DFT results

SnGe4 in R3m, No. 160, -1.2% biaxial strain in the (010) plane
functional: PBE
energy relative to the unstrained cell: 3.166 meV/atom
mean in-plane stress, positive in tension: -1.473 GPa

BaCaHf2O6 in P4/mmm, at 10 GPa
functional: r²SCAN
electron effective mass: 0.48 m_e